Calculated properties

r2SCAN run on Mg2SnSiP4 (I-4), (110) surface finished: surface energy γ = 0.8 J m-2
r2SCAN run on ZnAl2GeAs4 (Cmc21), (010) surface finished: surface energy γ = 0.6 J m-2
r2SCAN run on alpha-silver vanadium trioxide(100) surface (remark: perhaps lowered by a distortion) finished: surface energy γ = 0.3 J m-2
r2SCAN run on Mn2FeN3 (I4/mmm), (110) surface finished: surface energy γ = 0.8 J m-2
r2SCAN run on IrNNi3(211) surface (Pm-3m) finished: surface energy γ = 2.1 J m-2
r2SCAN run on CHf3KN4Sc(0001) surface (R3m) (remark: may be polar) finished: surface energy γ = 1.8 J m-2
r2SCAN run on AgO5TaTi(010) surface (C2/m) finished: surface energy γ = 0.7 J m-2
r2SCAN run on Ir15La16O48Sm(01-1) surface (P-1) finished: surface energy γ = 1.4 J m-2